Relaxed structures from a DFT study of interstitial O near the interface of monoclinic ZrO2(001) on amorphous SiO2

They can include metastable forms and reference structures, such as a clean host or a free molecule. Learned potentials proposed many of the starting structures, and made any amorphous part.

A periodic cell (O179Si39Zr50, charge +2), relaxed in r2SCAN:
268
Lattice="11.5549 0 0 0.1303 11.6515 0 0 0 26.6745" pbc="T T T"
O 10.636 1.843 0.109
O 0.6 4.108 0.055
O 2.94 8.696 0.111
O 8.052 8.879 0.088
O 3.514 11.405 0.074
O 1.223 6.799 0.225
O 6.249 4.176 0.309
O 2.849 2.281 0.508
O 9.786 5.343 0.537
O 0.638 9.378 0.516
O 7.547 0.247 0.626
Zr 5.781 11.461 0.616
O 5.507 7.027 0.819
Zr 3.569 6.801 1.004
Zr 10.118 9.069 0.974
Zr 0.843 2.242 1.234
Zr 7.866 4.516 1.228
Zr 9.236 0.78 1.395
Zr 4.801 3.195 1.374
Zr 0.173 5.621 1.584
Zr 2.467 10.172 1.558
Zr 6.898 8.045 1.655
O 1.238 0.305 1.805
O 8.411 2.703 1.824
O 3.674 4.893 1.789
O 5.922 9.796 1.889
O 10.778 7.416 2.046
O 5.538 1.462 2.379
O 10.241 10.776 2.432
O 7.84 6.209 2.472
O 0.942 3.807 2.565
O 3.338 8.431 2.61
O 8.717 8.73 2.729
O 10.938 1.752 2.763
O 6.38 4.043 2.84
O 1.761 6.32 2.839
O 3.915 11.043 2.818
O 8.222 0.553 3.3
O 3.573 2.848 3.264
O 10.432 5.152 3.253
O 1.286 9.806 3.323
O 5.976 7.643 3.53
Zr 7.217 2.299 3.693
Zr 2.672 4.632 3.726
Zr 9.596 7.022 3.721
Zr 0.366 11.641 3.681
Zr 4.903 9.413 3.771
Zr 4.025 1.049 4.037
Zr 8.764 10.382 4.098
Zr 10.96 3.373 4.159
Zr 6.397 5.729 4.163
Zr 1.81 7.99 4.159
O 1.973 0.775 4.459
O 8.947 3.043 4.549
O 4.386 5.428 4.504
O 6.735 10.119 4.488
O 11.344 7.598 4.626
O 5.915 1.315 5.069
O 1.317 3.64 5.144
O 8.293 5.968 5.149
O 10.649 10.617 5.096
O 3.687 8.302 5.208
O 11.256 1.464 5.378
O 6.671 3.796 5.421
O 9.037 8.441 5.404
O 4.428 10.779 5.41
O 2.103 6.094 5.462
O 3.633 2.038 5.976
O 10.586 4.431 6.001
O 1.403 8.996 6.046
O 8.365 11.405 5.962
O 6.021 6.627 6.103
Zr 1.617 1.727 6.321
Zr 6.355 11.049 6.327
Zr 8.555 4.087 6.373
Zr 3.986 6.398 6.399
Zr 10.946 8.681 6.383
Zr 9.991 0.424 6.729
Zr 5.378 2.761 6.732
Zr 0.777 5.087 6.801
Zr 7.77 7.404 6.801
Zr 3.165 9.721 6.798
O 6.763 9.182 7.143
O 2.132 11.485 7.096
O 9.083 2.278 7.21
O 4.389 4.55 7.182
O 11.429 6.899 7.313
O 6.264 1.061 7.71
O 10.979 10.37 7.718
O 1.663 3.388 7.771
O 8.637 5.712 7.83
O 4.03 8.004 7.832
O 0.111 1.304 8.01
O 7.083 3.657 8.045
O 4.833 10.602 8.001
O 2.468 5.958 8.102
O 9.444 8.265 8.07
O 8.893 0.107 8.557
O 4.356 2.467 8.629
O 11.237 4.74 8.723
O 6.71 7.102 8.772
O 2.108 9.388 8.791
Zr 1.099 11.209 8.946
Zr 7.984 1.906 8.959
Zr 3.339 4.199 9.002
Zr 5.718 8.883 8.993
Zr 10.317 6.573 9.116
Zr 4.744 0.604 9.324
Zr 0.144 2.898 9.421
Zr 9.455 9.944 9.359
Zr 7.16 5.251 9.463
Zr 2.483 7.515 9.463
O 2.718 0.356 9.659
O 7.459 9.68 9.735
O 5.105 4.958 9.918
O 9.711 2.428 10.012
O 0.49 7.228 10.036
O 6.632 0.881 10.327
O 11.347 10.19 10.314
O 2.043 3.129 10.371
O 9.015 5.455 10.493
O 4.373 7.835 10.518
O 0.464 0.985 10.615
O 7.385 3.348 10.605
O 5.218 10.321 10.583
O 2.777 5.609 10.707
O 9.653 8.049 10.776
O 4.345 1.559 11.199
O 9.032 11.119 11.158
O 11.355 3.823 11.401
Zr 2.332 1.167 11.591
O 6.716 6.148 11.598
O 2.077 8.558 11.613
Zr 7.147 10.629 11.629
Zr 9.274 3.702 11.7
Zr 4.733 5.949 11.684
Zr 11.396 8.499 11.781
Zr 10.643 0.13 11.923
Zr 6.162 2.263 11.857
Zr 1.6 4.503 12.053
Zr 4.095 9.538 12.071
O 2.878 10.996 12.148
Zr 8.368 7.127 12.433
O 7.435 8.849 12.372
O 1.648 7.501 12.55
O 4.95 3.88 12.577
O 10.894 10.057 12.82
O 7.237 0.751 12.978
O 9.668 1.721 12.987
O 2.534 2.87 12.993
O 7.642 3.169 13.139
O 0.694 0.643 13.24
O 9.538 5.016 13.191
O 4.181 7.79 13.21
O 5.489 10.687 13.162
O 3.2 5.543 13.274
O 10.479 7.291 13.258
O 0.619 5.356 13.543
O 4.753 1.612 13.749
Si 4.003 3.1 13.676
Si 2.843 7.04 13.727
Si 8.245 1.797 13.787
Si 10.699 5.814 14.005
O 1.525 9.911 14.325
Si 5.04 0.081 14.372
O 8.044 6.988 14.377
Si 0.777 11.379 14.574
O 3.944 3.69 15.13
O 2.268 7.499 15.14
O 3.889 11.09 15.069
O 10.841 11.097 15.194
O 8.13 1.766 15.401
O 6.112 0.27 15.532
O 10.623 5.559 15.6
Si 1.566 8.899 15.61
O 9.031 9.091 15.631
O 1.509 0.418 15.779
Si 8.192 7.694 15.819
O 11.586 8.696 16.016
Si 10.392 9.811 16.108
Si 2.902 11.214 16.349
Si 6.841 1.433 16.392
O 6.722 7.985 16.379
O 5.917 2.768 16.592
Si 4.54 3.654 16.637
O 2.415 9.704 16.736
O 4.68 5.213 17.032
O 8.865 6.756 16.97
Si 10.217 5.9 17.158
O 3.396 2.968 17.537
O 4.467 7.853 17.489
O 3.495 0.324 17.553
O 10.254 10.335 17.606
O 7.184 0.773 17.819
O 2.318 6.285 17.794
O 11.348 6.841 17.817
Si 5.993 8.388 17.752
Si 3.916 6.373 17.899
O 6.33 9.954 17.936
O 10.108 4.654 18.231
Si 3.072 1.65 18.407
O 1.507 1.519 18.735
Si 1.049 6.532 18.775
Si 7.036 11.131 18.803
O 6.457 7.643 19.126
Si 10.091 10.648 19.174
O 4.3 6.125 19.449
O 8.484 10.745 19.446
O 10.753 0.36 19.514
O 4.017 1.725 19.694
Si 10.856 4.377 19.693
O 6.582 5.009 19.742
O 0.69 5.221 19.651
O 1.315 7.803 19.714
Si 0.366 1.409 19.889
O 11.187 2.832 19.95
Si 5.793 6.442 19.98
O 10.806 9.472 20.034
O 5.943 11.422 19.953
O 7.887 5.559 20.141
O 1.806 10.219 20.518
Si 0.712 9.01 20.582
Si 4.824 0.782 20.728
O 10.025 4.812 21.033
O 1.138 0.984 21.271
O 5.852 1.722 21.532
O 3.659 0.024 21.596
Si 8.518 4.988 21.574
O 5.638 6.762 21.555
Si 2.192 11.335 21.647
O 7.768 3.624 22.071
O 5.215 4.184 22.108
O 0.568 8.562 22.135
Si 6.284 3.006 22.384
Si 5.139 5.699 22.672
O 8.433 6.153 22.718
O 1.75 10.696 23.095
O 3.66 5.901 23.233
Si 0.796 9.411 23.49
O 6.145 2.475 23.926
O 6.145 5.836 23.931
Si 7.545 6.606 24.017
O 10.926 9.885 24.068
O 7.289 8.182 24.27
O 10.255 0.693 24.405
O 1.789 4.676 24.417
O 11.38 2.993 24.477
O 3.603 1.437 24.636
Si 3.296 5.18 24.643
O 8.417 10.471 24.551
O 1.402 8.468 24.66
O 10.877 5.526 24.82
Si 4.893 2.431 24.933
Si 9.939 10.851 24.872
O 4.232 3.897 25.011
Si 0.402 4.369 25.114
Si 11.234 1.613 25.259
O 8.298 6.042 25.348
Si 7.418 9.436 25.307
O 1.181 1.064 25.719
O 6.074 10.218 25.737
O 3.5 6.199 25.831
Si 9.837 6.238 25.826
Si 2.818 1.085 26.014
O 10.276 7.753 26.075
Si 1.439 8.281 26.256
O 5.319 1.824 26.401
O 10.083 10.85 26.499

A periodic cell (O179Si39Zr50, charge +2), relaxed in r2SCAN:
268
Lattice="11.5549 0 0 0.1303 11.6515 0 0 0 26.6745" pbc="T T T"
O 10.634 1.871 0.108
O 0.591 4.145 0.055
O 2.935 8.736 0.124
O 8.053 8.921 0.111
O 3.525 11.44 0.073
O 1.224 6.826 0.209
O 6.231 4.196 0.297
O 2.83 2.307 0.52
O 0.617 9.399 0.502
O 7.529 0.296 0.621
O 9.766 5.343 0.555
Zr 5.749 11.493 0.687
O 5.482 7.044 0.808
Zr 10.109 9.081 1.002
Zr 3.545 6.839 1.058
Zr 0.831 2.26 1.247
Zr 7.852 4.528 1.237
Zr 9.239 0.794 1.41
Zr 4.786 3.219 1.414
Zr 0.16 5.629 1.603
Zr 2.463 10.205 1.571
Zr 6.898 8.041 1.669
O 1.233 0.328 1.799
O 8.398 2.71 1.808
O 3.672 4.921 1.775
O 5.947 9.806 1.896
O 10.781 7.429 2.043
O 5.533 1.46 2.379
O 10.234 10.78 2.432
O 7.831 6.212 2.475
O 0.939 3.819 2.569
O 3.343 8.444 2.602
O 8.714 8.727 2.736
O 10.926 1.759 2.765
O 6.372 4.044 2.836
O 1.774 6.334 2.813
O 3.939 11.057 2.786
O 8.218 0.562 3.296
O 3.582 2.872 3.26
O 10.436 5.163 3.251
O 1.282 9.822 3.296
O 5.966 7.647 3.514
Zr 0.238 0.009 3.7
Zr 7.225 2.312 3.718
Zr 2.669 4.652 3.747
Zr 9.601 7.032 3.749
Zr 4.915 9.428 3.781
Zr 4.029 1.063 4.051
Zr 8.769 10.392 4.117
Zr 10.968 3.384 4.183
Zr 6.401 5.734 4.188
Zr 1.812 8.007 4.163
O 1.98 0.781 4.445
O 8.954 3.051 4.54
O 4.39 5.434 4.498
O 6.745 10.109 4.492
O 11.352 7.594 4.62
O 5.926 1.331 5.065
O 1.33 3.664 5.139
O 10.654 10.639 5.091
O 8.306 5.98 5.153
O 3.693 8.322 5.194
O 11.271 1.477 5.385
O 6.687 3.811 5.417
O 2.113 6.119 5.449
O 9.06 8.453 5.412
O 4.445 10.81 5.386
O 3.639 2.066 5.943
O 10.595 4.439 5.994
O 1.397 9.049 5.974
O 8.372 11.415 5.958
O 6.027 6.65 6.089
Zr 1.629 1.742 6.341
Zr 6.365 11.048 6.342
Zr 8.567 4.087 6.397
Zr 3.987 6.406 6.421
Zr 10.96 8.684 6.404
Zr 5.383 2.77 6.743
Zr 10.002 0.417 6.754
Zr 0.795 5.1 6.823
Zr 7.784 7.404 6.827
Zr 3.161 9.735 6.786
O 6.802 9.196 7.147
O 2.174 11.528 7.092
O 9.089 2.265 7.197
O 4.421 4.566 7.176
O 11.453 6.916 7.311
O 6.272 1.06 7.703
O 10.985 10.364 7.712
O 1.669 3.386 7.76
O 8.656 5.7 7.835
O 4.044 8.023 7.812
O 0.125 1.291 8.026
O 7.095 3.645 8.04
O 4.848 10.597 7.984
O 2.489 5.954 8.097
O 9.457 8.254 8.09
O 8.903 0.083 8.577
O 4.32 2.447 8.583
O 2.04 9.373 8.599
O 11.235 4.734 8.685
O 6.727 7.093 8.739
Zr 8.002 1.893 8.965
Zr 3.363 4.23 9.024
Zr 5.732 8.879 9.001
Zr 1.109 11.207 8.957
Zr 10.335 6.571 9.142
Zr 4.758 0.603 9.318
Zr 0.165 2.919 9.431
Zr 9.482 9.916 9.418
Zr 7.169 5.25 9.482
Zr 2.52 7.592 9.492
O 2.74 0.271 9.702
O 7.475 9.618 9.783
O 5.145 4.927 9.903
O 9.734 2.443 9.972
O 0.548 7.128 10.022
O 6.652 0.847 10.315
O 11.375 10.197 10.299
O 2.038 3.2 10.363
O 4.444 7.813 10.446
O 9.035 5.459 10.524
O 7.42 3.328 10.594
O 5.204 10.312 10.584
O 0.486 0.994 10.665
O 2.862 5.637 10.715
O 9.777 7.999 10.793
O 4.356 1.626 11.12
O 2.125 8.852 11.228
O 9.058 11.043 11.218
O 11.353 3.911 11.358
O 6.755 6.163 11.546
Zr 2.36 1.206 11.588
Zr 9.297 3.653 11.69
Zr 4.76 5.948 11.701
Zr 7.133 10.564 11.672
Zr 6.189 2.226 11.843
Zr 0.099 8.334 11.811
Zr 3.933 9.507 11.973
Zr 10.849 11.639 11.957
Zr 1.587 4.617 12.079
O 2.99 11.164 12.345
Zr 8.469 7.061 12.381
O 7.573 8.815 12.404
O 5.035 3.891 12.547
O 1.509 6.995 12.719
O 11.046 9.895 12.809
O 9.703 1.666 12.916
O 2.564 2.897 12.909
O 7.263 0.683 12.96
O 7.668 3.098 13.122
O 4.097 7.723 13.062
O 9.476 4.923 13.248
O 5.47 10.622 13.172
O 10.534 7.114 13.265
O 0.629 0.528 13.377
O 3.314 5.415 13.354
O 4.858 1.647 13.63
Si 4.026 3.124 13.595
Si 8.296 1.724 13.733
O 0.534 4.935 13.744
Si 2.814 6.921 13.699
Si 10.685 5.656 14.058
Si 5.058 0.112 14.295
O 7.93 6.91 14.323
O 1.626 9.787 14.397
Si 0.771 11.202 14.659
O 3.834 11.408 15.043
O 3.857 3.482 15.118
O 2.507 7.438 15.191
O 10.857 10.781 15.259
O 8.223 1.681 15.352
O 6.142 0.242 15.473
O 10.549 5.516 15.673
O 9.393 8.564 15.711
Si 1.854 8.832 15.71
Si 8.178 7.489 15.799
O 1.393 0.229 15.951
Si 10.569 9.515 16.248
Si 6.901 1.4 16.303
O 6.016 2.765 16.45
O 6.874 8.187 16.415
O 0.395 8.64 16.36
Si 2.964 11.273 16.387
Si 4.629 3.606 16.516
O 4.825 5.209 16.694
O 2.81 9.679 16.717
O 8.491 6.318 16.911
Si 9.955 5.704 17.179
O 3.493 0.43 17.605
O 3.59 3.081 17.621
O 1.881 6.386 17.678
O 4.716 7.75 17.662
O 10.155 10.081 17.685
O 7.203 0.836 17.78
Si 6.181 8.48 17.836
Si 4.468 6.178 17.925
O 10.866 6.822 17.943
O 6.32 10.065 18.005
O 9.962 4.449 18.238
Si 3.117 1.776 18.441
O 2.926 5.941 18.534
O 1.534 1.762 18.715
Si 0.639 6.578 18.812
Si 7.052 11.258 18.825
O 5.301 5.651 19.186
O 6.775 7.821 19.212
Si 10.081 10.681 19.171
O 10.867 0.356 19.269
O 8.5 10.911 19.48
O 0.489 5.21 19.64
Si 10.708 4.282 19.712
O 1.041 7.819 19.708
Si 0.39 1.427 19.816
O 3.973 1.802 19.791
O 11.104 2.774 20.046
O 5.972 11.569 19.976
Si 6.31 6.538 20.087
O 10.726 9.622 20.217
O 7.572 5.623 20.416
O 1.818 10.149 20.535
Si 0.623 9.049 20.647
Si 4.804 0.845 20.783
O 9.873 4.784 21.003
O 1.14 0.933 21.184
O 5.508 6.889 21.465
O 3.658 0.003 21.601
Si 8.432 5.043 21.649
Si 2.194 11.309 21.624
O 5.788 1.772 21.652
O 5.26 4.29 22.036
O 7.768 3.643 22.183
O 0.535 8.557 22.185
Si 6.262 3.081 22.44
Si 5.101 5.803 22.601
O 8.453 6.194 22.816
O 1.723 10.718 23.085
O 3.626 5.944 23.199
Si 0.782 9.437 23.514
O 6.093 5.944 23.877
O 6.113 2.612 23.993
Si 7.511 6.657 24.069
O 10.92 9.906 24.11
O 7.274 8.235 24.313
O 10.254 0.721 24.411
O 1.733 4.8 24.41
O 11.415 3.01 24.474
Si 3.253 5.261 24.625
O 8.405 10.515 24.566
O 3.595 1.501 24.655
O 1.417 8.497 24.663
O 10.794 5.516 24.825
Si 9.928 10.888 24.888
Si 4.857 2.517 24.977
O 4.159 3.972 25.032
Si 0.37 4.406 25.119
Si 11.24 1.636 25.263
Si 7.408 9.492 25.343
O 8.221 6.074 25.421
O 1.178 1.067 25.718
O 3.454 6.294 25.817
O 6.069 10.274 25.775
Si 9.784 6.241 25.851
Si 2.808 1.116 26.026
O 10.243 7.753 26.086
Si 1.446 8.315 26.256
O 5.294 1.888 26.43
O 10.061 10.882 26.516

A periodic cell (O179Si39Zr50, charge -1, net moment 1 μB), relaxed in r2SCAN:
268
Lattice="11.5549 0 0 0.1303 11.6515 0 0 0 26.6745" pbc="T T T"
O 0.552 4.132 0.05
O 10.599 1.864 0.103
O 2.901 8.721 0.09
O 8.018 8.924 0.107
O 3.48 11.427 0.053
O 1.18 6.816 0.194
O 6.219 4.206 0.303
O 2.794 2.304 0.491
O 9.741 5.358 0.535
O 0.595 9.394 0.491
O 7.502 0.279 0.616
Zr 5.728 11.5 0.683
O 5.478 7.074 0.774
Zr 3.548 6.831 0.992
Zr 10.084 9.086 0.988
Zr 0.801 2.256 1.244
Zr 7.833 4.526 1.24
Zr 9.193 0.792 1.403
Zr 4.775 3.223 1.389
Zr 0.143 5.638 1.593
Zr 2.431 10.19 1.55
Zr 6.873 8.045 1.674
O 1.205 0.324 1.782
O 8.386 2.714 1.815
O 3.657 4.926 1.759
O 5.923 9.811 1.891
O 10.746 7.428 2.026
O 5.506 1.464 2.358
O 10.202 10.781 2.411
O 7.803 6.213 2.472
O 0.914 3.815 2.559
O 3.313 8.443 2.578
O 8.693 8.727 2.735
O 10.904 1.756 2.761
O 6.348 4.041 2.836
O 1.737 6.323 2.814
O 3.908 11.059 2.763
O 3.549 2.87 3.231
O 10.406 5.16 3.237
O 8.186 0.559 3.288
O 1.251 9.818 3.273
O 5.926 7.64 3.506
Zr 0.212 0.007 3.691
Zr 7.203 2.317 3.72
Zr 2.644 4.649 3.74
Zr 9.574 7.03 3.746
Zr 4.878 9.43 3.768
Zr 3.999 1.065 4.036
Zr 1.786 8.005 4.15
Zr 8.739 10.39 4.115
Zr 10.942 3.386 4.183
Zr 6.371 5.734 4.192
O 1.95 0.78 4.427
O 8.931 3.043 4.539
O 4.363 5.414 4.5
O 6.716 10.096 4.481
O 11.325 7.585 4.603
O 5.895 1.331 5.045
O 1.307 3.664 5.131
O 8.279 5.977 5.143
O 10.624 10.643 5.069
O 3.664 8.319 5.179
O 11.245 1.477 5.377
O 6.666 3.807 5.415
O 2.089 6.117 5.448
O 9.039 8.447 5.41
O 4.414 10.811 5.357
O 3.607 2.074 5.916
O 1.36 9.053 5.934
O 8.339 11.41 5.944
O 10.57 4.429 5.989
O 5.998 6.647 6.08
Zr 1.597 1.736 6.345
Zr 6.328 11.035 6.336
Zr 8.541 4.075 6.408
Zr 3.954 6.394 6.434
Zr 10.938 8.668 6.405
Zr 5.347 2.765 6.744
Zr 9.973 0.41 6.755
Zr 0.773 5.091 6.84
Zr 7.76 7.391 6.834
Zr 3.123 9.723 6.78
O 6.785 9.188 7.136
O 2.151 11.526 7.069
O 9.056 2.255 7.195
O 4.409 4.569 7.186
O 11.425 6.905 7.3
O 6.236 1.05 7.682
O 10.945 10.35 7.686
O 1.643 3.369 7.762
O 8.629 5.686 7.817
O 4.018 8.011 7.803
O 4.817 10.581 7.941
O 0.094 1.275 8.01
O 7.066 3.632 8.041
O 2.463 5.933 8.101
O 9.429 8.233 8.095
O 4.277 2.44 8.549
O 1.995 9.353 8.538
O 8.863 0.066 8.56
O 11.211 4.723 8.677
O 6.704 7.071 8.733
Zr 7.959 1.877 8.978
Zr 5.698 8.862 8.996
Zr 1.084 11.188 8.956
Zr 3.339 4.227 9.054
Zr 10.301 6.554 9.162
Zr 4.71 0.588 9.309
Zr 9.437 9.904 9.421
Zr 0.141 2.906 9.453
Zr 7.139 5.23 9.504
Zr 2.499 7.607 9.527
O 2.702 0.249 9.684
O 7.442 9.586 9.781
O 5.124 4.909 9.925
O 9.702 2.407 9.966
O 0.519 7.12 10.009
O 6.608 0.821 10.294
O 11.325 10.198 10.272
O 2.014 3.196 10.38
O 4.44 7.784 10.443
O 9.011 5.408 10.473
O 5.153 10.292 10.512
O 0.452 0.981 10.63
O 7.385 3.293 10.593
O 2.847 5.623 10.73
O 9.758 7.965 10.815
O 4.305 1.641 11.055
O 2.102 8.875 11.157
O 9.018 11.038 11.206
O 11.321 3.88 11.347
Zr 2.322 1.206 11.616
O 6.741 6.136 11.604
Zr 9.253 3.625 11.687
Zr 4.73 5.923 11.743
Zr 7.083 10.528 11.681
Zr 0.11 8.314 11.807
Zr 6.125 2.162 11.859
Zr 10.806 11.633 11.934
Zr 3.892 9.531 11.96
Zr 1.574 4.597 12.148
O 2.92 11.162 12.324
O 7.529 8.79 12.419
O 4.997 3.844 12.543
Zr 8.454 7.077 12.477
O 1.461 6.946 12.696
O 11.045 9.908 12.791
O 7.24 0.686 12.942
O 9.662 1.651 12.955
O 2.572 2.885 12.984
O 5.404 10.665 13.001
O 7.626 3.091 13.12
O 4.029 7.754 13.067
O 0.671 0.649 13.244
O 9.406 4.955 13.183
O 10.549 7.096 13.275
O 3.289 5.444 13.39
O 4.798 1.503 13.558
Si 4.077 2.993 13.631
O 0.452 4.809 13.739
Si 2.738 6.946 13.685
Si 8.238 1.722 13.754
Si 10.646 5.606 14.018
O 1.604 9.882 14.33
O 8.144 7.004 14.474
Si 5.419 11.55 14.474
Si 0.889 11.374 14.554
O 6.738 10.619 14.885
O 4.131 3.51 15.116
O 4.054 10.934 15.129
O 2.352 7.487 15.169
O 10.961 11.112 15.206
O 8.112 1.711 15.375
O 10.453 5.377 15.614
Si 1.655 8.883 15.626
O 9.13 9.161 15.626
O 1.669 0.414 15.717
O 5.635 0.925 15.758
Si 8.347 7.753 15.877
O 0.117 8.716 16.081
Si 10.492 9.845 16.117
Si 3.034 11.188 16.333
Si 6.841 1.687 16.442
Si 4.703 3.749 16.591
O 6.91 7.936 16.573
O 6.228 3.179 16.77
O 4.638 5.354 16.79
O 2.476 9.704 16.767
Si 10.368 5.889 17.139
O 9.179 6.973 17.071
O 3.466 0.337 17.614
O 3.623 3.032 17.56
O 0.233 6.542 17.564
O 10.317 10.374 17.62
O 7.225 0.943 17.837
O 4.664 7.899 17.751
Si 6.19 8.483 17.887
O 6.459 10.069 17.938
Si 4.243 6.344 18.004
O 10.122 4.753 18.314
O 2.685 6.221 18.348
Si 3.147 1.732 18.377
O 1.566 1.782 18.712
Si 7.103 11.291 18.787
Si 1.193 6.503 18.853
Si 10.145 10.797 19.151
O 5.107 5.79 19.258
O 6.722 7.875 19.318
O 10.857 0.498 19.416
O 8.554 10.95 19.451
O 1.167 7.907 19.626
O 4.014 1.764 19.729
Si 10.827 4.469 19.776
O 0.64 5.342 19.839
Si 0.444 1.548 19.858
O 5.998 11.512 19.953
O 11.21 2.935 20.057
Si 6.225 6.562 20.12
O 10.795 9.66 20.112
O 7.469 5.582 20.389
O 1.843 10.253 20.509
Si 0.691 9.099 20.568
Si 4.847 0.831 20.735
O 9.865 4.888 21.016
O 1.211 1.043 21.221
O 3.701 0.037 21.607
O 5.849 1.782 21.567
Si 8.39 5.077 21.615
O 5.51 6.901 21.551
Si 2.226 11.377 21.627
O 5.257 4.277 22.038
O 0.577 8.609 22.114
O 7.775 3.66 22.185
Si 6.271 3.07 22.417
Si 5.083 5.777 22.634
O 8.372 6.237 22.773
O 1.737 10.75 23.071
O 3.591 5.898 23.185
Si 0.781 9.463 23.471
O 6.081 2.55 23.95
O 6.061 5.904 23.922
O 10.902 9.935 24.031
Si 7.465 6.663 24.065
O 7.207 8.234 24.316
O 10.206 0.724 24.4
O 1.716 4.747 24.41
O 11.357 3.009 24.472
O 8.384 10.488 24.547
O 3.554 1.472 24.628
Si 3.234 5.227 24.627
O 1.372 8.513 24.64
O 10.788 5.526 24.812
Si 9.906 10.874 24.866
Si 4.828 2.475 24.95
O 4.152 3.936 24.999
Si 0.342 4.397 25.117
Si 11.197 1.631 25.259
Si 7.369 9.494 25.345
O 8.217 6.077 25.384
O 1.139 1.059 25.69
O 3.464 6.266 25.788
Si 9.773 6.26 25.834
O 6.031 10.282 25.758
Si 2.771 1.104 26.009
O 10.219 7.774 26.054
Si 1.402 8.301 26.24
O 5.262 1.867 26.405
O 10.055 10.866 26.485
